DFT results

Cr4IrMo in F-43m, Ag-for-Ir substitution, 1 in 4 by DFT (r2SCAN) → density of electronic states g(E) within roughly 0.4 eV on either side of the Fermi level 0.884 states/eV per atom